Simulation summary

- Mg2Ge2PBi3 [C2], +4.5% shear strain between [001] and [010]: M11 (remark: doubtful) calculated bandgap 3.77 eV
- TaPt6Sn [P4/mmm, no. 123]: WC electronic density of states near the Fermi level (within about 0.2 eV) 0.531 states/eV per atom